Calculated properties

Interstitial Na in α-quartz SiO2 (space group P3221) (charge +1, C1 but nearly C2 symmetry) was studied in HSE06 at r²SCAN's lattice, where its mean Na–O distance (defect Na to 2 O neighbours) equals 2.164 angstrom.